Calculated properties

r2SCAN+D3(BJ) run on monoclinic Be4Te3S (#6) finished: hole mass (harmonic mean over directions) = 0.347 m_e, highest zone-centre vibration of the computed cell = 572.9 cm⁻¹, energy of mixing from BeTe and BeS in the R-3m structure = 47.97 meV/atom